Simulation summary

Within a collision-limit estimate on CCSD(T)//PBE0-D3(BJ) with Lindemann falloff, the gas-phase reaction CH3C(CH3)NCHCH2 → CH3C(CH3)N + CH2CH (remark: not checked against measurements) is found to have a log10 of the upper limit to the rate constant in s⁻¹ at 300 °C in 100 Pa of N2 of -13.5.

Within a collision-limit estimate on ωB97M-V//PBE0-D3(BJ) with Lindemann falloff, the gas-phase reaction Sc(Me-amd)3 → Sc(Me-amd)2 + Me-amd (Me-amd: N,N'-dimethylacetamidinate) (remark: not checked against measurements) is found to have a log10 of the upper limit to the rate constant in s⁻¹ at 300 °C in 100 Pa of N2 of -21.0.

Within a collision-limit estimate on PBE0-D3(BJ) with Lindemann falloff, the gas-phase reaction CH3CH2N(CH3)CH3 → CH3CH2NCH3 + CH3 (remark: not checked against measurements) is found to have a log10 of the upper limit to the rate constant in s⁻¹ at 300 °C in 100 Pa of N2 of -9.1.